zinc-blende BP, W substituting for B (W_B), net charge -1 e by HSE06 (remark: from a small supercell, whose images affect the defect strongly) => distance from W to P (the 4 nearest P) 2.21 Å, stretching force constant between W and P (the 4 nearest P) 21.4 eV/Å²
cubic GaP, W substituting for Ga (W_Ga), net charge -1 e by PBEsol (remark: from a small supercell, whose images affect the defect strongly) => distance from W to P (the 4 nearest P) 2.31 Å, stretching force constant between W and P (the 4 nearest P) 12.5 eV/Å²
zinc-blende InP, W substituting for In (W_In), charge state +1, 2 unpaired electrons by HSE06 => distance from W to P (the 4 nearest P) 2.38 Å, stretching force constant between W and P (the 4 nearest P) 9.4 eV/Å²